crystal; space group; system; theory; remark; ionization potential (IP) [eV]
Cs2OsO2Cl4; I4/mmm; (100)-oriented surface, 7.2 Å thick film; hybrid DFT (HSE06); -; 6.98
Ca4MgTe5; R-3m; (11-20) surface, 8.8 Å film; hybrid DFT (HSE06); -; 4.96
MgZn2S2Se; Imm2; (100)-oriented surface, 5.8 Å thick film; rev-vdW-DF2; -; 5.96
CdI2; -; S substituting for I in a sheet, 1 in 24; DFT (r2SCAN); -; 6.67
YFeF6; -; Co on the Fe site (CoFe) in a sheet, x_Co = 16.7%; HSE12; -; 11.04
MgTe; R-3m; atomically thin sheet, 3L; r2SCAN+D4; -; 5.90
SrIn2I4; C2/m; (100) surface, 6.1 Å film; HSE12; -; 6.29
HfZrS2Se2; -; atomically thin sheet; HISS+SOC; doubtful; 6.63
In3Al2P2As3; Imm2; (100)-oriented surface, 4.1 Å thick film; DFT (r2SCAN); -; 5.49
Ga2Al3As2Sb3; R3m; (11-20)-oriented surface, 8.4 Å thick film; TASK; -; 5.14
InGa3P2As2; Cm; (010)-oriented surface, 8.0 Å thick film; DFT (r2SCAN); -; 5.38
Ba2MgB2S6; C2/m; (100)-oriented surface, 5.0 Å thick film; hybrid DFT (HSE06); -; 4.80
ordered GaP0.5Sb0.5; I-42d; (110)-oriented surface, 16.3 Å thick film; r2SCAN+D3(BJ); -; 5.08
MgCd3Zn2S6; -; (10-10) film, about 12 Å thick ({11-20} on the underlying hexagonal axes), with Te for the outermost S; DFT (PBEsol); -; 5.92
ScGa2AlO6; C2/c; (001) surface, 10.3 Å film; hybrid DFT (HSE06); -; 7.56
InBN2; I-42d; (110)-oriented surface, 9.5 Å thick film; hybrid DFT (HSE06); -; 5.53